Simulation summary

compound & symmetry & experiment & theory & result \\
\hline
Ag$_{2}$SiTeO$_{6}$ & R3 & - & r²SCAN+rVV10 & mass per unit volume 6.41 g/cm^3; signed distance to the hull of all other phases (positive above) 50 meV per atom; cohesive energy per atom 4.43 eV atom⁻¹ \\
Ti$_{8}$N$_{7}$ (titanium nitride) & P4$_{3}$32 & - & GGA-PBEsol & mass per unit volume 5.37 g/cm^3; signed distance to the hull of all other phases (positive above) 3 meV per atom; DOS(E$_{F}$) 0.44 per eV per atom \\
Fe$_{2}$Ti$_{3}$O$_{8}$ (iron titanium oxide) & P4$_{3}$2$_{1}$2 & - & r²SCAN+U & mass per unit volume 4.19 g/cm^3; signed distance to the hull of all other phases (positive above) 26 meV per atom \\
CsTl$_{3}$F$_{4}$ (cesium thallium fluoride) & P4/nmm & - & r²SCAN+rVV10 & mass per unit volume 7.69 g/cm^3; signed distance to the hull of all other phases (positive above) 48 meV per atom; cohesive energy per atom 3.52 eV atom⁻¹ \\
ZnS (zinc sulfide) & Pa$\bar{3}$ & ZnS (phase not stated): cohesive energy = 615.51 kJ/mol, or 3.1897 eV per atom (standard enthalpy of atomisation at 298 K); ZnS (wurtzite, P63mc): density = 4.0859 g/cm³ (298 K, X-ray diffraction) & r²SCAN+rVV10 & mass per unit volume 4.52 g/cm^3; signed distance to the hull of all other phases (positive above) 138 meV per atom; cohesive energy per atom 3.22 eV atom⁻¹ \\
Hf$_{8}$In$_{2}$Al$_{2}$N$_{5}$ (hafnium indium aluminum nitride) & P$\bar{3}$m1 & - & r2SCAN meta-GGA & mass per unit volume 11.21 g/cm^3; cohesive energy per atom 6.37 eV atom⁻¹; DOS(E$_{F}$) 0.253 per eV per atom \\
ZnGa$_{19}$Nb$_{4}$PO$_{40}$ & P1 & - & r2SCAN meta-GGA & mass per unit volume 5.53 g/cm^3; signed distance to the hull of all other phases (positive above) 64 meV per atom; cohesive energy per atom 5.23 eV atom⁻¹ \\
alpha-InCl & - & density = 4.19 g/cm³ (cubic, 298 K), cohesive energy = 2.95 eV per atom & r²SCAN+rVV10 & mass per unit volume 4.45 g/cm^3; signed distance to the hull of all other phases (positive above) 3 meV per atom; cohesive energy per atom 2.99 eV atom⁻¹ \\
Ga$_{2}$ZrSe$_{4}$ (gallium zirconium selenide) & P$\bar{6}$m2 & - & HSE06 hybrid DFT & mass per unit volume 4.83 g/cm^3; signed distance to the hull of all other phases (positive above) 144 meV per atom \\
YGe$_{3}$ (yttrium germanide) & Cmcm & - & r2SCAN meta-GGA & mass per unit volume 6.15 g/cm^3; signed distance to the hull of all other phases (positive above) 41 meV per atom; DOS(E$_{F}$) 0.30 per eV per atom \\
Pd-Au-Al compound Pd$_{6}$AuAl & Cmcm & - & r2SCAN meta-GGA & mass per unit volume 11.91 g/cm^3; signed distance to the hull of all other phases (positive above) 2 meV per atom; cohesive energy per atom 4.32 eV atom⁻¹; DOS(E$_{F}$) 0.55 per eV per atom \\
TaNbS3 & P6322 & - & r2SCAN meta-GGA & mass per unit volume 6.65 g/cm^3; signed distance to the hull of all other phases (positive above) -16 meV per atom; cohesive energy per atom 5.95 eV atom⁻¹ \\
Sr2NiO4 & Cmce & - & r2SCAN meta-GGA & mass per unit volume 5.59 g/cm^3; cohesive energy per atom 4.99 eV atom⁻¹; DOS(E$_{F}$) 0.345 per eV per atom \\
GaAlS$_{3}$ (gallium aluminum sulfide) & P31c & - & r²SCAN+rVV10 & mass per unit volume 3.17 g/cm^3; signed distance to the hull of all other phases (positive above) 16 meV per atom; cohesive energy per atom 4.23 eV atom⁻¹ \\
CaHg$_{2}$O$_{2}$ (calcium mercury oxide) & C2/m & - & r2SCAN meta-GGA & mass per unit volume 8.55 g/cm^3; cohesive energy per atom 3.25 eV atom⁻¹ \\
ZnGeO$_{3}$ ilmenite & - & - & r2SCAN meta-GGA & mass per unit volume 6.24 g/cm^3; signed distance to the hull of all other phases (positive above) 16 meV per atom; cohesive energy per atom 4.50 eV atom⁻¹ \\
CrHf$_{2}$N$_{4}$ (chromium hafnium nitride) & R3m & - & r2SCAN meta-GGA & mass per unit volume 9.58 g/cm^3; signed distance to the hull of all other phases (positive above) 126 meV per atom; cohesive energy per atom 6.42 eV atom⁻¹; DOS(E$_{F}$) 0.18 per eV per atom \\
EuIn16Ga18GeAs36 & Pm & - & r²SCAN+rVV10 & mass per unit volume 5.48 g/cm^3; signed distance to the hull of all other phases (positive above) 55 meV per atom; cohesive energy per atom 3.33 eV atom⁻¹ \\
Mg$_{6}$Sb$_{2}$Te$_{3}$ & I$\bar{4}$m2 & - & r²SCAN+rVV10 & mass per unit volume 3.71 g/cm^3; signed distance to the hull of all other phases (positive above) 12 meV per atom; cohesive energy per atom 2.95 eV atom⁻¹ \\
Fe2P-type ZrO$_{2}$ & - & ZrO2 (phase not stated): density = 6.1 g/cm³ (ceramic, approximate value), cohesive energy = 7.6 eV per atom & r2SCAN meta-GGA & mass per unit volume 6.83 g/cm^3; cohesive energy per atom 7.41 eV atom⁻¹ \\
Cs$_{2}$W$_{2}$O$_{7}$ (cesium tungsten oxide) & Cmce & - & r²SCAN+U+rVV10 & mass per unit volume 5.59 g/cm^3; signed distance to the hull of all other phases (positive above) 65 meV per atom \\
Mg$_{4}$PoSe$_{3}$ & C2/m & - & r2SCAN meta-GGA & mass per unit volume 5.00 g/cm^3; signed distance to the hull of all other phases (positive above) 71 meV per atom; cohesive energy per atom 3.30 eV atom⁻¹ \\
LiCuGaAlS$_{4}$ & I$\bar{4}$ & - & r²SCAN+rVV10 & mass per unit volume 3.26 g/cm^3; signed distance to the hull of all other phases (positive above) 13 meV per atom; cohesive energy per atom 4.18 eV atom⁻¹ \\
RbY$_{10}$O$_{10}$ (rubidium yttrium oxide) & I4/mmm & - & r²SCAN+rVV10 & mass per unit volume 3.85 g/cm^3; signed distance to the hull of all other phases (positive above) 85 meV per atom; cohesive energy per atom 6.49 eV atom⁻¹; DOS(E$_{F}$) 0.36 per eV per atom \\
Cu21W11Se4S40 & C2 & - & r2SCAN meta-GGA & mass per unit volume 4.77 g/cm^3; cohesive energy per atom 4.44 eV atom⁻¹; DOS(E$_{F}$) 0.174 per eV per atom \\
Al$_{5}$GeSe$_{4}$ & P31m & - & r2SCAN meta-GGA & mass per unit volume 3.46 g/cm^3; signed distance to the hull of all other phases (positive above) 91 meV per atom; cohesive energy per atom 3.82 eV atom⁻¹; DOS(E$_{F}$) 0.08 per eV per atom \\
IrO$_{3}$ (iridium oxide) & Pnna & - & r2SCAN meta-GGA & mass per unit volume 7.75 g/cm^3; signed distance to the hull of all other phases (positive above) 154 meV per atom; cohesive energy per atom 4.48 eV atom⁻¹ \\
Lu$_{2}$Y$_{5}$N$_{6}$F$_{2}$ & R$\bar{3}$m & - & r²SCAN+rVV10 & mass per unit volume 7.27 g/cm^3; signed distance to the hull of all other phases (positive above) 17 meV per atom; cohesive energy per atom 6.55 eV atom⁻¹; DOS(E$_{F}$) 0.13 per eV per atom \\
KSr2Nb3Os8Sn5 & P4/mmm & - & r2SCAN meta-GGA & mass per unit volume 10.25 g/cm^3; signed distance to the hull of all other phases (positive above) 244 meV per atom; cohesive energy per atom 5.60 eV atom⁻¹; DOS(E$_{F}$) 0.24 per eV per atom \\
PdCrO$_{4}$ (palladium chromium oxide) & Cmmm & - & r2SCAN meta-GGA & mass per unit volume 6.18 g/cm^3; cohesive energy per atom 4.45 eV atom⁻¹ \\
KIn(CO$_{3}$)(OH)$_{2}$ & Cmcm & - & r²SCAN+rVV10 & mass per unit volume 3.36 g/cm^3; cohesive energy per atom 4.65 eV atom⁻¹ \\
Sr7AuSc16Se32 & C2/m & - & HSEsol & mass per unit volume 4.60 g/cm^3; signed distance to the hull of all other phases (positive above) 64 meV per atom \\